Calculated properties

Calculations on the (0 1 0) surface of Cs2CaClI3 (Immm, #71) (film thickness 9.1 Å) with GGA-PBEsol yield a calculated E_gap of 3.6 eV.